Calculated properties

compound, case, functional, remark, result
gaseous GeEtCl2, name: dichloro(ethyl)germanium, ωB97M-V//ωB97X-D3(BJ), -, Ge 4p share of the extra electron's orbital in the relaxed anion 37 %; Ge 4s share of the extra electron's orbital in the relaxed anion 20 %; Cl 3p share of the extra electron's orbital in the relaxed anion 18 %; C 2p share of the extra electron's orbital in the relaxed anion 17 %; root-mean-square radius of the extra electron's orbital in the relaxed anion 2.0 Å
gaseous GeMe2(OMe), name: methoxodimethylgermanium, ωB97M-V//ωB97X-D3(BJ), -, Ge 4p share of the extra electron's orbital in the relaxed anion 47 %; Ge 4s share of the extra electron's orbital in the relaxed anion 20 %; C 2p share of the extra electron's orbital in the relaxed anion 12 %; O 2p share of the extra electron's orbital in the relaxed anion 9 %; H 1s share of the extra electron's orbital in the relaxed anion 6 %; root-mean-square radius of the extra electron's orbital in the relaxed anion 2.0 Å
gaseous Ge(SH), name: (sulfanyl)germanium, ωB97M-V//ωB97X-D3(BJ), -, Ge 4p share of the extra electron's orbital in the relaxed anion 88 %; S 3p share of the extra electron's orbital in the relaxed anion 10 %; root-mean-square radius of the extra electron's orbital in the relaxed anion 2.1 Å
gaseous GeH3F, name: fluorogermane, ωB97M-V//ωB97X-D3(BJ), the ion is at best metastable, Ge 4p share of the extra electron's orbital in the relaxed anion 52 %; Ge 4s share of the extra electron's orbital in the relaxed anion 16 %; H 1s share of the extra electron's orbital in the relaxed anion 15 %; F 2p share of the extra electron's orbital in the relaxed anion 11 %; root-mean-square radius of the extra electron's orbital in the relaxed anion 2.0 Å